Simulation summary

[optB88-vdW//r2SCAN+rVV10] amorphous SiO₂ with 4.1 OH/nm², reaction Ru(cymene)(chd) → Ru(cymene)* + chd (with further changes of bonds; Ru(cymene)(chd) = (1,3-cyclohexadiene)(p-cymene)ruthenium), lateral cell area: 1.45 nm² (remark: r2SCAN+rVV10 missed its lab check on barriers; a lower path may exist; one patch of a glass that a learned potential made; other bonds change too; the products lie above the transition state; the saddle may be that of another motion; the slab has a lower form): activation barrier relative to the adsorbed state = 1.64 eV, TS energy relative to separated reactants = 0.08 eV
[r2SCAN+rVV10] hydroxylated monoclinic HfO2(001), with 7.6 bridging OH per nm², reaction O-H* + O-Hf(NEtMe)3* → (O)2Hf(NEtMe)2* + HNEtMe (later ligand exchange; following O-H* + Hf(NEtMe)4 → O-Hf(NEtMe)3* + HNEtMe; the grafted Hf is bonded to two O and one OH of the surface), 1.06 nm² cell (remark: this method missed its lab check on barriers): activation energy barrier (E_a) = 0.48 eV, ΔE‡_rev (adsorbed products) = 1.24 eV, overall barrier height, largest energy difference between any state and a later, higher one, counting desorption = 1.27 eV
[rev-vdW-DF2//r2SCAN+rVV10] Cl-covered Ge(111), reaction H2(g) + Cl* → H* + HCl(g) (exchange with a surface group; the two bonds swap partners) at a surface Ge atom, 1.25 nm² cell (remark: not checked against measurements): E_a from the adsorbed state = 1.95 eV, transition state energy with respect to the isolated reactants = 1.92 eV, ΔE‡_rev (adsorbed products) = 1.55 eV
[r2SCAN+rVV10] Cu(111) + 1.1 I nm⁻² (terrace), etch step *CuI + *I → CuI2(g) (the Cu is an adatom, and takes I from the terrace), lateral cell area of 0.88 nm² (remark: not checked against measurements): forward activation energy = 0.08 eV, barrier for the reverse step, starting from the adsorbed products = 0.25 eV
[RPBE//r2SCAN+rVV10] fluorinated anatase TiO2(001), with 4.7 terminal F per nm², etch step HBr(g) → Br (on 1 Ti) + H (on 1 O) (HBr splitting its H-Br bond, starting over Ti and O), lateral cell area of 1.28 nm² (remark: not checked against measurements; a higher saddle may lie on the way; the saddle covers only a later part of the step): E_a from the adsorbed state = 0.53 eV, TS energy relative to separated reactants = 0.62 eV, overall barrier height, max(E_j − E_i) for state j after state i = 0.62 eV
[r2SCAN+rVV10] bare W(110) slab, reaction hexyne → C6H9* + H* (by C-H scission; hexyne = 3-hexyne), lateral cell area: 1.13 nm² (remark: this method missed its lab check on barriers): activation barrier relative to the adsorbed state = 0.53 eV, TS energy relative to separated reactants = -4.50 eV
[HSE06-D3(BJ)//r2SCAN+rVV10] α-Al₂O₃(0001), hydroxylated, 15.3 bridging OH groups/nm², reaction O-H* + SiH3(NSi2H6) → O-SiH3* + disilazane (first ligand exchange), 1.37 nm² slab cell (remark: r2SCAN+rVV10 missed its lab check on barriers): E_a from the adsorbed state = 0.81 eV, transition state energy with respect to the isolated reactants = 0.03 eV, ΔE‡_rev (adsorbed products) = 1.47 eV, overall barrier height, largest energy difference between any state and a later, higher one, counting desorption = 0.98 eV
[HSE06-D3(BJ)//r2SCAN+rVV10] hydrogen-terminated 4H-SiC(0001) surface with one H bonded to each topmost Si, reaction Si-H* + HfCl4 → Si-Cl* + HfHCl3, lateral cell area: 0.98 nm² (remark: r2SCAN+rVV10 missed its lab check on barriers; on the hexagonally stacked one of this polytype's two terraces): activation barrier relative to the adsorbed state = 1.45 eV, TS energy relative to separated reactants = 0.92 eV
[ωB97M-V//r2SCAN+rVV10] bare monoclinic ZrO2(-111), ligand transfer O* + SOCl2 → O-SOCl* + Cl*, which hands Cl to a top Zr atom (originally bonded to 6 O), 1.33 nm² cell (remark: not checked against measurements; the ligand ends on another atom): E_a from the adsorbed state = 0.10 eV, TS energy relative to separated reactants = -1.10 eV, reverse reaction barrier = 2.40 eV, overall barrier height, max(E_j − E_i) for state j after state i = 0.10 eV
[rev-vdW-DF2//r2SCAN+rVV10] bare Ru(0001), reaction MoOF4 → MoF4* + O*, 1.01 nm² cell (remark: r2SCAN+rVV10 missed its lab check on barriers; a lower path may exist; a structure isn't fully relaxed; an unconfirmed saddle; the adsorbed molecule has a nearly broken bond): activation barrier relative to the adsorbed state = 0.37 eV
[r2SCAN+rVV10] bare TiN(100) slab, reaction RuO4 → RuO3* + O* at a full inhibitor layer of HCOOH (bound by HCOOH → CHO2* + ½ H2; 5.6 per nm²), lateral cell area: 1.78 nm² (remark: not checked against measurements; its electronic state is in doubt; the adsorbed precursor is ionized, so this holds only at about one per cell): activation barrier relative to the adsorbed state = 0.67 eV
[rev-vdW-DF2//r2SCAN+rVV10] otherwise clean Si(001)-2×1, strained by −1.5% in its plane, reaction SiH2Cl* → SiH2* + Cl* (decomposition of an adsorbed fragment; the group's Cl moves to a surface Si atom that is three or more bonds from its site, and its Si atom bonds to a surface Si atom that is two bonds from its site) at the two atoms of one dimer (Si-SiH2Cl and Si-Cl), 2.29 nm² cell (remark: r2SCAN+rVV10 missed its lab check on barriers; a state with two lone dangling bonds may have a lower, spin-polarized form): activation energy barrier (E_a) = 0.51 eV, E_a,rev = 0.82 eV
[optB88-vdW//r2SCAN+rVV10] non-crystalline Si₃N₄ with 4.3 surface NH₂ and 4.3 surface NH per square nanometer, reaction C5H7O2* + H2O → Hacac + OH* at a full inhibitor layer of acetylacetone (enol) (bound by Hacac + NH2* → C5H7O2* + NH3; 3.4 per nm²), lateral cell area: 1.16 nm² (remark: r2SCAN+rVV10 missed its lab check on layers' densities and losses; a higher saddle may lie on the way; its edge-sharing tetrahedra may be unusually reactive; one patch of a glass that a learned potential made; the slab has a lower form): activation barrier relative to the adsorbed state = 0.95 eV, TS energy relative to separated reactants = 0.58 eV
[r2SCAN on r2SCAN+rVV10 geometries] TiSi₂O₆ in non-crystalline form, reaction Ti-O + H2O → Ti-OH + H-O of one molecule with one Ti-O bond, local environment of one typical 1.8 Å bond: 5 O around the attacked Ti, 1 Si and 1 Ti on the leaving O, whose remaining bond makes 123° with that bond (remark: barely checked against measurements; a learned potential made the glass; other bonds change too; probably about 0.2 eV too low, to judge by coupled cluster on molecules; the search is unsure in glasses with a metal; includes the molecule's move from another atom, where it may react more easily; the attacked bond doesn't fully break; a higher saddle may lie on the way): barrier height from the molecule's lowest-energy configuration adjacent to the bond = 1.20 eV
[rev-vdW-DF2//r2SCAN+rVV10] bare α-MoO3(010), ligand transfer O* + Hacac → O-H* + acac*, which hands acac to a top Mo atom (originally bonded to 6 O), 1.29 nm² cell (remark: not checked against measurements; the slab may be too thin): E_a from the adsorbed state = 1.08 eV, TS energy relative to separated reactants = 0.76 eV, reverse reaction barrier = 0.53 eV, overall barrier height, max(E_j − E_i) for state j after state i = 1.08 eV
[HSE06-D3(BJ)//r2SCAN+rVV10] otherwise H-terminated Si(001)-(2×1), reaction SnH3* → SnH* + H2(g) (elimination from an adsorbed fragment; the group's H leaves with one of its own H atoms) at the two atoms of one dimer (Ge-SnH3 and Ge-H), 2.36 nm² slab cell (remark: not checked against measurements; a higher saddle may lie on the way; the surface rearranged as it relaxed): activation energy barrier (E_a) = 1.40 eV, ΔE‡_rev (adsorbed products) = 0.85 eV